Calculated properties

1. an extra La atom in amorphous SrTiO3, charge +3, mean over cells: PBEsol on r2SCAN geometries (remark: not checked against measurements; a learned potential made the glass; a lower path may be missing) barrier to migrate 10 Å from its lowest site 3.99 eV
2. amorphous In-Zn mixed oxide with a molar In-to-Zn ratio of 2:1, Zn atom (bonded to 5 O at 1.99 to 2.24 Å), pristine, quenched model 7: HSE06 on r2SCAN geometries (remark: such values missed their lab check; a learned potential made the glass) quadrupole coupling C_Q of ⁶⁷Zn 11.6 MHz
3. single Hf atom on freestanding 1H-MoTe2 monolayer with an Te divacancy formed by removing the top and bottom Te atoms of one column: rev-vdW-DF2 on r2SCAN+rVV10 geometries (remark: the same calculation in r2SCAN+rVV10 missed its lab check; the saddle is unconfirmed) energy relative to the free atom (at the transition state for passing through) -5.20 eV, energy relative to an adatom on the pristine sheet (at the transition state for passing through) -3.35 eV
4. the reaction SiH3Cl* → SiH3* + Cl* on Si-terminated Mo3Si(110) precovered with 7.4 Br per nm², 1.35 nm² cell: RPBE//rev-vdW-DF2 (remark: the layer rearranges into a higher form than its reference, and a lower one may exist) energy of the transition state relative to the gas-phase reactant 2.40 eV
5. bare NiSi(010), in the setting Pnma, whose b is the shortest axis, O atom (bonded to C, and to Si of the surface) of intact adsorbed dicobalt hexacarbonyl tert-butylacetylene, coverage 0.44 per nm²: PBEsol ΔSCF on r2SCAN+rVV10 geometries (remark: not checked against measurements; the thin slab distorts; the surface is metastable, as it has a lower form; partly dissociated, with a bond stretched by over 18%; a bond of the surface opens) core-level O 1s binding-energy shift (relative to O bonded to C in gaseous CCTBA, after adding the adsorbate-free surface's work function) -2.35 eV
6. reaction Ti(N(CH3)2)3Cp(g) + 4 Al(CH3)3(g) + 9/2 H2(g) → Al3Ti(s) + AlCp(g) + 3 HCN(g) + 15 CH4(g): CCSD(T) with measured sublimation enthalpies and rev-vdW-DF2's formation energy of the solid reaction enthalpy at 298 K -3.07 eV
7. an O vacancy with added 2 F near the interface of amorphous HfO2 on amorphous SiO2 (model 2), 0.3 Å into the amorphous HfO2 from interface 1: HISS (remark: one site in one model; not checked against measurements) binding energy (positive if bound) relative to 2 free F atoms (charge 0 before and after) 11.35 eV, binding energy (positive if bound) relative to 2 free F atoms (Fermi level at the CBM of amorphous HfO2) 11.35 eV
8. baddeleyite (ZrO2), Pb(Zr), charge -1, spin 1/2, about C1 symmetry, nucleus: Pb with 7 O at 2.17 to 2.48 Å, part of the defect and with the most spin: PBEsol on HSE06 geometries (remark: this charge is never the stable one; the isotropic part lacks core polarization) isotropic ²⁰⁷Pb hyperfine coupling a 36098 MHz, axial ²⁰⁷Pb hyperfine coupling b (A∥ = a + 2b) 19.0 MHz